DFT results

With DFT-r2SCAN, we obtain for the point defect P_i in ZrN [Fm-3m] (ground-state configuration, P kicks out N and occupies its site, 1 N neighbours, host N off lattice sites) a minimum P-N distance of 1.70 Å and a distance from P to the nearest ideal N lattice site (vacant) of 0.02 Å.